Calculated properties

At the DFT-r2SCAN level, Li2Al2SeS3 (C2) (remark: doubtful) shows a harmonic average of the effective mass of holes over crystal directions of 0.769 m_0.
According to r2SCAN-L, SiPtO4 (P2/m) has a harmonic average of the effective mass of holes over crystal directions of 1.302 m_0.